Calculated properties

[PBEsol] trigonal HfGe2SiO8 (P3m1, trigonal): conduction-band effective mass = 0.53 m_e
[LDA] CrAsSe4, 2D sheet, both in-plane lattice constants changed by +1.5%: magnetic moment per atom = 0.30 μB per atom
[PBEsol] rhombohedral Rb2ZnSeSO6 (R-3m, rhombohedral): conduction-band effective mass = 0.58 m_e
[MACE-MPA-0 (machine-learned potential)] trigonal ZnSiN2 (P3m1, trigonal), +2.25% biaxial strain parallel to (0001), zero out-of-plane strain: E_strain = 12.87 meV/atom, average in-plane stress (σ_xx + σ_yy)/2 (tensile > 0) = 8.077 GPa
[HSEsol] Ca3NBi (Pm-3m), on the lattice of Sr3NBi: computed energy gap = 0.63 eV
[PBEsol] WMoN2 (Imm2), +1% uniaxial strain along [010]: lattice parameter a = 2.824 Å, unit-cell parameter b = 11.50 Å, cell parameter along the c axis = 4.893 Å, density ρ = 12.87 g cm⁻³, mean NN distance = 2.169 Å, distance from nitrogen to the closest atom in its first coordination shell = 2.164 Å
[r2SCAN] tetragonal Lu2CH2 (I-4m2, tetragonal), using the Y2CH2 cell parameters (remark: doubtful: the k-points may have missed a band edge, or a crossing of bands): conduction-band effective mass = 1.74 m_e
[GW (G₀W₀@PBE)] InBN2 (P3m1): computed minimum direct energy gap = 1.612 eV
[PBEsol0] orthorhombic Ba2TiSnO6 (Pmm2, orthorhombic), ε_biax = +2% in the (001) plane: computed minimum direct energy gap = 3.970 eV
[PET-OMat-S+D3(BJ) (machine-learned potential)] orthorhombic HfPtSi (Pnma, orthorhombic), uniaxially strained by +3% along [001], zero transverse strain: E_strain = 15.24 meV/atom, uniaxial stress (tension positive) = 9.891 GPa
[MACE-MPA-0 (machine-learned potential)] GaAl2P2Sb (P3m1): heat of formation = -0.35 eV/atom
[GFN1-xTB (tight binding)] SnGe7Si2 (R3m), +1.5% biaxial strain in the (0001) plane: V/N = 25.0 Å^3/atom